First-principles data

## SiC in P63mc, interstitial Si at the threading edge (a-type) dislocation, 4H polytype, Burgers vector 1/3⟨11-20⟩, line along [0001], glide plane (1-100), lowest core structure found, one defect per 10.1 Å of line
DFT-r2SCAN results
distance r from the core center, most stable site, charge state 0: 0.2 Å
excess Voronoi cell volume in the defect-free core at its preferred segregation site (charge state 0): 21.8 %